Simulation summary

CSiTa2 (P63/mmc) was studied in PBEsol (remark: without LO-TO splitting), where its maximum zone-center phonon frequency (no LO-TO splitting) equals 648 cm^-1.
Within PBEsol, IrNi3Ta2 (R-3m) is found to have a frequency of the lowest Γ-point optical mode (negative values denote imaginary frequencies) of -26.11 cm^-1.
Al4NP3 (R3m) was studied in r²SCAN+D3(BJ)-ATM, where its reciprocal of the direction-averaged inverse hole effective mass equals 0.408 m0.
Within PBEsol, CuGaMgRh (F-43m) is found to have a frequency of the lowest Γ-point optical mode (negative values denote imaginary frequencies) of 126.6 cm^-1.